Computed values

formula	space group	system	method	remark	result
HfZrO4	Pc	Al on Zr's site next to Ta on Hf's site, polar orthorhombic phase, Hf and Zr in alternate (001) planes, charge -1, spin 1/2, about C1 symmetry, nucleus: Al with 5 O at 1.82 to 2.06 Å, part of the defect, 3.86 Å from the atom with the most spin	r2SCAN on HSE06 geometries	-	²⁷Al quadrupolar coupling constant 6.56 MHz; atomic spin population (Voronoi partitioning) 0.000 electrons
shorted Hf₀.₅Zr₀.₅O₂ FeCAP (Pca21 phase, (001) orientation) with RuAl(110) on both sides	-	8 cation planes thick, ordered alloy, CsCl-type RuAl strained to fit the film, abrupt single-domain model, polarization counted from cubic fluorite, with 1/2 O removed for each outermost cation at its top interface, polarized away from the top interface	RPBE on r2SCAN+rVV10 geometries	not checked against measurements	E⊥ in the film (normal to the film plane, negative if opposing P) 2.1 MV/cm
RuTi	Pm-3m, No. 221	Ca diffusion by exchange with a vacancy, substitutional on the Ti site, paired with V_Ti	RPBE on r2SCAN geometries	the same calculation in r2SCAN missed its lab check; may not be converged with the cell's size; an upper bound	diffusion activation energy at constant vacancy concentration 2.43 eV
wurtzite GaN	P63mc	interstitial Rh, charge +1, spin 1, about C3v symmetry, nucleus: Ga with 4 N at 1.92 to 1.94 Å, 4.12 Å from the atom with the most spin, mean of 3 alike	r2SCAN on HSE06 geometries	-	⁶⁹Ga quadrupole coupling constant 5.13 MHz; atomic spin population (Voronoi partitioning) 0.022 electrons
substrate-free HfO₂ film with a thickness of 6 cation layers, cut parallel to the (111) plane of the polar Pca21 crystal	-	polar axis c, with 1 × (OH⁻ added on the positive face and H⁺ added on the negative face), doped with 1 Si for Hf per 45 Å² cell, dopants in the outermost cation layer at the polarization's positive face	PBEsol on r2SCAN+rVV10 geometries	not checked against measurements; sensitive to the arrangement of H	change in E_vac(positive polar face) − E_vac(negative polar face) due to doping -0.27 eV
reaction Ru(cymene)(chd)* → Ru(cymene)* + chd* on Ru(10-15) precovered with 5.9 NH per nm²	-	1.69 nm² cell, chd: 1,3-cyclohexadiene, cymene: p-cymene	harmonic transition-state theory on rev-vdW-DF2	this method missed its lab check on clean surfaces' barriers; the layer rearranges into a higher form than its reference, and a lower one may exist; an adsorbate's ring lies on the surface, and has nearly left its metal; an adsorbed state may be short-lived; the search may have missed a lower arrangement of the layer; may be too fast, as any rise to the separated fragments isn't counted	log10 of the forward rate constant in s⁻¹ at 200 °C 10.6; log10 of the forward rate constant in s⁻¹ at 300 °C 11.1; log10 of the forward rate constant in s⁻¹ at 400 °C 11.4
amorphous In-Ga-Zn oxide (In:Ga:Zn = 1:3:6)	-	O atom (bonded to 2 Ga and 1 Zn; 2.87 Å from the defect) (the higher in coupling of 2 such) at an O vacancy holding one H (charge +1; as H on metal; the missing O was bonded to 1 Ga and 3 Zn; nearest metals Ga at 1.8 Å, Zn at 2.0 Å, Zn at 2.3 Å, Zn at 2.8 Å and Ga at 3.4 Å)	LAK on r2SCAN geometries	such values missed their lab check; a learned potential made the glass	¹⁷O quadrupole coupling constant (C_Q) 4.75 MHz
α-Al₂O₃	-	complex formed by a Mg atom occupying an Al lattice site and a Si atom occupying an Al lattice site, charge +1, spin 1/2, about C1 symmetry, nucleus: O with 3 Al at 1.87 to 2.05 Å and 1 Mg at 2.33 Å, with the most spin	PBEsol on HSE06 geometries	-	isotropic ¹⁷O hyperfine constant A_iso -24.2 MHz; anisotropic part b of the ¹⁷O hyperfine interaction (A∥ = a_iso + 2b) -72.2 MHz; ¹⁷O NQCC -6.84 MHz; atomic spin population (Voronoi partitioning) 0.469 electrons
NbC	Fm-3m, No. 225	Sb diffusion by exchange with a vacancy, substitutional on the Nb site, paired with V_Nb	r²SCAN	-	Bader charge on Sb at the saddle point 1.62 e; Sb magnetic moment at the saddle point 0 μB; relaxation volume ΔV_rel at the transition state 9.8 Å3; shortest Sb–C separation in the transition-state geometry 2.09 angstrom; shortest Sb–Nb separation in the transition-state geometry 2.61 angstrom
amorphous In-Ga-Zn oxide (In:Ga:Zn = 2:1:3)	-	Zn atom (bonded to 4 O; 3.89 Å from the defect) at an O vacancy (charge +2; the missing O was bonded to 2 Ga and 2 Zn; nearest metals Ga at 2.1 Å, Zn at 2.2 Å, Zn at 2.4 Å, Ga at 2.4 Å and Zn at 3.2 Å)	LAK on r2SCAN geometries	such values missed their lab check; a learned potential made the glass	QCC C_Q for Zn-67 21.0 MHz
wurtzite-type ZnO with calcium substituted on 25% of the cation sites	-	(0001) film, biaxial strain ε = -3%, one Zn₃₆Ca₁₂O₄₈ quasirandom cell, lowest-lying unconstrained +P to −P path found, 48 f.u.	HSE06 on r2SCAN+rVV10 geometries	-	calculated electronic band gap (at the transition state) 2.98 eV
precursor complex in the gas-phase ligand metathesis of Al(C₂H₅)₂(CH₃) with Zn(C₂H₅)₂ giving Al(C₂H₅)₃ and Zn(C₂H₅)(CH₃)	-	spin-zero state	ωB97X-D3(BJ)	-	Zn–C separation for the bond created by the reaction 2.74 angstrom; Mayer bond index of the Zn-C bond that the reaction creates 0.09
Mn_2 cluster supported on a MoSe₂ monolayer	-	most stable configuration found, no reaction with the surface	GGA-PBEsol	the same calculation in r2SCAN+rVV10 missed its lab check; rests on an intact structure that is metastable against reacting with the surface	average adatom–adatom binding energy per atom of the cluster, isolated-adatom reference (positive = attractive) 0.39 eV; E_detach (one atom to an isolated adatom) 0.77 eV; Eb = (E_slab + n E_atom − E_cluster/slab)/n 1.48 eV
gas-phase dissociative ionization e⁻ + YH(OEt)2 → Y(OEt)2⁺ + H + 2 e⁻	-	-	CCSD(T)//ωB97X-D3(BJ)	not checked against measurements	thermochemical threshold at 0 K 8.35 eV
Al₀.₆₇Sc₀.₃₃N:Ca,Hf (4.17 and 4.17 cat%, respectively), layered hexagonal structure with the layers fixed flat	-	no applied stress, one SQS realization with cell contents Al₂₈Sc₁₆Hf₂Ca₂N₄₈	HSE06 on r2SCAN+rVV10 geometries	this method missed its lab check	calculated electronic band gap (counting any defect levels) 2.48 eV
amorphous In-Ga-Zn oxide (In:Ga:Zn = 1:1:2)	-	O atom (neighbours Ga at 1.97 Å (which has 4 O), Ga at 1.98 Å (4 O), Zn at 1.99 Å (4 O), In at 2.31 Å (5 O); 1.99 Å from the defect) at an O vacancy (charge +2; the missing O was bonded to 1 Ga and 3 Zn; nearest metals Zn at 1.7 Å, Zn at 2.4 Å, Ga at 2.4 Å, Zn at 3.0 Å and Ga at 3.3 Å), 1 eV broadening, energy scale calibrated to ZnO's measured peak	r2SCAN with a full core hole	not checked against measurements; a learned potential made the glass; includes a lasting rearrangement of the glass	σ_peak (O K-edge absorption, 1st of 4 peaks) 1.03 Mb; peak absorption cross section at the oxygen K edge (2nd peak out of 4) 0.61 Mb; maximum cross-section of the 3rd of 4 peaks in the O K-edge absorption spectrum 0.59 Mb; absolute height of the 4th of 4 oxygen K-edge XAS peaks 0.54 Mb
HfO₂(-111) (monoclinic, hydroxylated, 2.3 terminal OH nm⁻² + 2.3 bridging OH nm⁻²)	-	N atom (in C6H18N3Sn; bonded to 2 C and Sn, and to Hf of the surface; one of 2 alike) of the adsorbed product of the step O-H* + Sn(NMe2)4 → O-Sn(NMe2)3* + HNMe2, θ = 0.76 nm⁻²	HSE06 ΔSCF on r2SCAN+rVV10 geometries	not checked against measurements; the product may have lower forms	XPS chemical shift of N 1s relative to nitrogen bonded to 2 C and Sn in gaseous tetrakis(dimethylamino)tin 0.12 eV
HfC	Fm-3m, No. 225	Zn atom occupying a C lattice site	optB86b-vdW on r2SCAN geometries	not checked against measurements	Zn impurity formation energy, referenced to bulk Zn and diamond 3.69 eV
a shorted capacitor of wurtzite Al0.86Sc0.14N (0001) between N-ended NbN(111) electrodes	-	8 cation planes thick, ordered alloy with zigzag chains of the rarer cation, rock-salt NbN strained to fit the film, single domain	LDA on r2SCAN+rVV10 geometries	the same calculation in HSE06 missed its lab check; an electrode reconstructed; an interface reacted	electron Schottky barrier height with polarization pointing away from the interface 2.69 eV; electron SBH at the interface on the head side of the polarization vector 2.13 eV; hole injection barrier at the electrode from which the polarization points away 0.39 eV; depth of the valence-band maximum below the electrode Fermi level (P toward the interface) 0.95 eV
2H-WSe2 (P63/mmc) with Sb on 6.25% of the Se sites (2.0×10²¹ cm⁻³)	-	bulk layered crystal, periodic array of neutral dopants, at the undoped r2SCAN+rVV10 lattice, no spin-orbit coupling	TASK on r2SCAN+rVV10 geometries	not checked against measurements	VBM shift upon doping, with host-core alignment 0.137 eV; spectral weight retained by the valence band edge 96 %; atom-projected weight of Sb at the valence band edge EV 5.0 %; VBM spin splitting (minority − majority) 0.060 eV; CBM shift upon doping, with host-core alignment 0.021 eV; spectral weight PKm(k) of the conduction band edge state 95 %
2H-AlN	-	complex formed by a Zr atom occupying an Al lattice site and the N self-interstitial, lowest-energy structure taken separately for each charge	HSE	it may have changed its form; not checked against measurements	change in defect formation energy at -1.5% volumetric strain under hydrostatic deformation, charge state +1, Fermi level at the VBM 359 meV; change in defect formation energy at -2% biaxial strain in the (001) plane for charge state +1, with the Fermi level at the VBM 815 meV
amorphous SiO2 with 4.1 OH per nm²	-	reaction O-H* + O-Ta(OEt)4* → (O)2Ta(OEt)3* + EtOH (later ligand exchange; following O-H* + Ta(OEt)5 → O-Ta(OEt)4* + EtOH; the grafted Ta is bonded to one O and one OH of the surface), 1.45 nm² cell	rev-vdW-DF2//r2SCAN+rVV10	not checked against measurements; one patch of a glass that a learned potential made	E(separated products) − E(initial state) 0.72 eV; reaction energy to the separated products, at the best site found 0.65 eV; reaction energy to the adsorbed products, before desorption -0.16 eV; gaseous product desorption energy 0.88 eV
F-doped amorphous In-Ga-O (one F_O, In:Ga = 2:1)	-	averaged across sites	HISS	a learned potential made the glass; not checked against measurements; a lower hop is often missed; one hop doesn't show how mobile it is; the sites that gave a value needn't be typical	lowest F hopping barrier, q = +1 1.46 eV
hydroxylated MgO(111) surface with 13.1 bridging OH groups per nm²	-	N atom (bonded to 2 C and Hf) of intact adsorbed Hf(NMe2)4, θ = 1.09 nm⁻²	PBEsol ΔSCF on r2SCAN+rVV10 geometries	not checked against measurements	core-level shift (CLS) of N 1s referenced to the N atom with 2 C and one Hf as nearest neighbors in an isolated Hf(NMe2)4 molecule -2.51 eV